First-principles data

[r2SCAN meta-GGA] TiVGe in I4/mmm, tetragonal: log moment slope with log volume = 8.05, hydrostatic bulk modulus = 143 GPa
[r2SCAN meta-GGA] Li2HgZnF6 in R3, rhombohedral: field gradient Vzz (Zn) = 2.03 ×10²¹ V/m², field gradient's asymmetry (Zn) = 0.00, quadrupole coupling size (Zn) = 5.98 MHz, highest NQR line (Zn) = 1.79 MHz
[r2SCAN+U+rVV10] Cs4CoCl6 in Cc, monoclinic: mean Bader charge (Cs) = 0.86 e, mean Bader charge (Co) = 1.19 e, mean Bader charge (Cl) = -0.77 e
[r2SCAN meta-GGA] PtSc6S4 in Cmcm, orthorhombic: electrons per atom (filled shells, Pt 5d) = 8.9, band centre from the Fermi level (filled shells, Pt 5d) = -3.66 eV, electrons per atom (filled shells, Sc 3d) = 1.9, band centre from the Fermi level (filled shells, Sc 3d) = -2.92 eV, electrons per atom (filled shells, S 3p) = 4.8, band centre from the Fermi level (filled shells, S 3p) = -5.54 eV